Computed values

We ran DFT-HSE06 on chalcopyrite AgInTe2 (at p = 0.5 GPa) and found that its lattice parameter a is 6.507 Å, its c is 12.77 Å, its ρ_calc is 5.870 g/cc, its average nearest-neighbor distance is 2.799 Å, its smallest first-neighbour distance of silver is 2.797 Å and its maximum distance from Ag to its first-shell neighbors is 2.797 Å. When AgInTe2 (chalcopyrite, I-42d) at ambient pressure is measured, a = 6.42, c = 12.59 Å (298 K) and the density is 6.12 g/cm³ (X-ray). We ran DFT-HSE06 on RhAsSe in P2_13, no. 198 (at p = 10 GPa) and found that its lattice parameter a is 5.819 Å, its ρ_calc is 8.659 g/cc and its average nearest-neighbor distance is 2.391 Å. Experiment gives RhAsSe (pyrite-type derivative) at ambient pressure a density of 8.16 g/cm³ (298 K, X-ray density). When ordered Cd0.25Zn0.75Te in R3m, no. 160 is calculated with DFT-r2SCAN, the lattice parameter a is 4.394 Å, the c is 43.31 Å, the ρ_calc is 5.634 g/cc and the average nearest-neighbor distance is 2.666 Å. When Hf2ZrRh in P4/mmm, no. 123 is calculated with DFT-r2SCAN, the lattice parameter a is 3.279 Å, the c is 7.353 Å, the ρ_calc is 11.58 g/cc, the average nearest-neighbor distance is 2.890 Å, the smallest first-neighbour distance of zirconium is 3.114 Å and the maximum distance from Zr to its first-shell neighbors is 3.676 Å.